{"compound": "4H-BaO3Rh", "method": "DFT-PBEsol", "density [g/cm³]": 7.13, "energy above competing phases [meV/atom]": 37, "states at Fermi level [per eV per atom]": 0.77}
{"compound": "trigonal Ni4SiSr", "space_group": "P3", "method": "DFT-r2SCAN", "density [g/cm³]": 6.06, "energy above competing phases [meV/atom]": 46, "cohesive energy [eV/atom]": 4.47, "states at Fermi level [per eV per atom]": 0.71}
{"compound": "Mo3PN4", "space_group": "P-6m2", "method": "r2SCAN+rVV10", "density [g/cm³]": 7.01, "energy above competing phases [meV/atom]": 68, "cohesive energy [eV/atom]": 5.66, "states at Fermi level [per eV per atom]": 0.33}
{"compound": "purpurite (MnO4P)", "method": "DFT-r2SCAN", "density [g/cm³]": 3.62, "energy above competing phases [meV/atom]": 14, "cohesive energy [eV/atom]": 5.28, "experimental value": "density 3.4 g/cm³ (purpurite)"}
{"compound": "rhombohedral AlB2MoO6", "space_group": "R32", "method": "r2SCAN+U", "density [g/cm³]": 4.42, "energy above competing phases [meV/atom]": 17}
{"compound": "monoclinic FeO4Ta", "space_group": "P2/c", "method": "r2SCAN+U+rVV10", "density [g/cm³]": 7.56, "energy above competing phases [meV/atom]": 70}
{"compound": "monoclinic OZn3", "space_group": "Pm", "system": "non-spin-polarized", "method": "DFT-r2SCAN", "density [g/cm³]": 6.39, "cohesive energy [eV/atom]": 2.60, "states at Fermi level [per eV per atom]": 0.13}
{"compound": "trigonal CaO6Ru2", "space_group": "P-31m", "method": "DFT-r2SCAN", "density [g/cm³]": 4.93, "energy above competing phases [meV/atom]": -43, "cohesive energy [eV/atom]": 5.18}
{"compound": "GeSi3", "space_group": "R-3m", "method": "DFT-r2SCAN", "density [g/cm³]": 3.14, "energy above competing phases [meV/atom]": 7, "cohesive energy [eV/atom]": 4.46}
{"compound": "orthorhombic Ba2HfOS3", "space_group": "Immm", "method": "DFT-r2SCAN", "density [g/cm³]": 5.53, "energy above competing phases [meV/atom]": 53, "cohesive energy [eV/atom]": 5.75}
{"compound": "monoclinic Au2F3Ta", "space_group": "P2_1/m", "method": "DFT-r2SCAN", "density [g/cm³]": 10.19, "energy above competing phases [meV/atom]": 74, "cohesive energy [eV/atom]": 4.93, "states at Fermi level [per eV per atom]": 0.22}
{"compound": "tetragonal Fe3H", "space_group": "P-4m2", "method": "DFT-r2SCAN", "density [g/cm³]": 7.36, "energy above competing phases [meV/atom]": 31, "cohesive energy [eV/atom]": 4.05, "states at Fermi level [per eV per atom]": 0.39}
{"compound": "hexagonal InN5Ti3", "space_group": "P6_3/mmc", "method": "DFT-r2SCAN", "density [g/cm³]": 4.49, "energy above competing phases [meV/atom]": 393, "cohesive energy [eV/atom]": 5.44, "states at Fermi level [per eV per atom]": 0.11}
{"compound": "tetragonal As4Hg2SiSn", "space_group": "I-4", "method": "r2SCAN+rVV10", "density [g/cm³]": 6.80, "energy above competing phases [meV/atom]": 31, "cohesive energy [eV/atom]": 2.79, "states at Fermi level [per eV per atom]": 0.00}
{"compound": "InNbO3", "space_group": "P-1", "method": "DFT-r2SCAN", "density [g/cm³]": 5.93, "energy above competing phases [meV/atom]": 51, "cohesive energy [eV/atom]": 5.77, "states at Fermi level [per eV per atom]": 0.10}
{"compound": "tetragonal FSn2", "space_group": "I4_1/amd", "system": "non-spin-polarized", "method": "r2SCAN+rVV10", "density [g/cm³]": 5.42, "cohesive energy [eV/atom]": 3.70, "states at Fermi level [per eV per atom]": 0.002}
{"compound": "hexagonal HfW3Zr3", "space_group": "P6mm", "method": "DFT-r2SCAN", "density [g/cm³]": 12.12, "energy above competing phases [meV/atom]": 122, "cohesive energy [eV/atom]": 6.74, "states at Fermi level [per eV per atom]": 0.97}
{"compound": "Mn2SiTe4", "space_group": "I-4", "method": "r2SCAN+rVV10", "density [g/cm³]": 5.03, "energy above competing phases [meV/atom]": 45, "cohesive energy [eV/atom]": 3.43}
{"compound": "hexagonal BaBiSi", "space_group": "P6_3/mmc", "method": "DFT-r2SCAN", "density [g/cm³]": 6.07, "energy above competing phases [meV/atom]": 313, "cohesive energy [eV/atom]": 3.41, "states at Fermi level [per eV per atom]": 0.41}
{"compound": "orthorhombic MnTe2Ti", "space_group": "Pbcn", "method": "r2SCAN+rVV10", "density [g/cm³]": 6.28, "energy above competing phases [meV/atom]": 33, "cohesive energy [eV/atom]": 4.01, "states at Fermi level [per eV per atom]": 0.07}
{"compound": "cubic Cr4Li27N16", "space_group": "I-43m", "method": "DFT-PBEsol", "density [g/cm³]": 2.39, "energy above competing phases [meV/atom]": 36, "states at Fermi level [per eV per atom]": 0.32}
{"compound": "rhombohedral SSc2Te2", "space_group": "R-3m", "method": "r2SCAN+rVV10", "density [g/cm³]": 4.81, "energy above competing phases [meV/atom]": 97, "cohesive energy [eV/atom]": 4.90}
{"compound": "monoclinic CO2Ti2", "space_group": "C2/m", "method": "r2SCAN+rVV10", "density [g/cm³]": 4.05, "energy above competing phases [meV/atom]": 174, "cohesive energy [eV/atom]": 6.93}
{"compound": "monoclinic C2O6Ti", "space_group": "P2_1/c", "method": "r2SCAN+rVV10", "density [g/cm³]": 2.92, "energy above competing phases [meV/atom]": 28, "cohesive energy [eV/atom]": 6.18}
{"compound": "rhombohedral FeMn3", "space_group": "R-3m", "method": "DFT-r2SCAN", "density [g/cm³]": 7.16, "energy above competing phases [meV/atom]": 129, "cohesive energy [eV/atom]": 3.46, "states at Fermi level [per eV per atom]": 0.90}
{"compound": "Cu2MnTiO6", "space_group": "P2/m", "method": "r2SCAN+U", "density [g/cm³]": 5.30, "energy above competing phases [meV/atom]": 33, "states at Fermi level [per eV per atom]": 0.05}
{"compound": "LiHgAs", "space_group": "Pnma", "method": "r2SCAN+rVV10", "density [g/cm³]": 7.60, "energy above competing phases [meV/atom]": 100, "cohesive energy [eV/atom]": 2.09, "states at Fermi level [per eV per atom]": 0.07}
{"compound": "cubic Mg2O4Si", "space_group": "Fd-3m", "method": "DFT-r2SCAN", "density [g/cm³]": 3.57, "energy above competing phases [meV/atom]": 55, "cohesive energy [eV/atom]": 5.80, "experimental value": "density 3.56 g/cm³ (spinel, 298 K)"}
{"compound": "BiGaO3", "space_group": "Pnma", "method": "DFT-r2SCAN", "density [g/cm³]": 9.30, "energy above competing phases [meV/atom]": 74, "cohesive energy [eV/atom]": 4.36}
{"compound": "ZrCoNi2P", "space_group": "I4/mmm", "method": "r2SCAN+rVV10", "density [g/cm³]": 7.62, "energy above competing phases [meV/atom]": 153, "cohesive energy [eV/atom]": 5.49, "states at Fermi level [per eV per atom]": 0.41}
{"compound": "orthorhombic AgAsGa2", "space_group": "Pmm2", "method": "r2SCAN+rVV10", "density [g/cm³]": 6.69, "energy above competing phases [meV/atom]": 142, "cohesive energy [eV/atom]": 3.16, "states at Fermi level [per eV per atom]": 0.22}
{"compound": "monoclinic HfO6V4", "space_group": "C2", "method": "r2SCAN+U", "density [g/cm³]": 6.59, "energy above competing phases [meV/atom]": 42}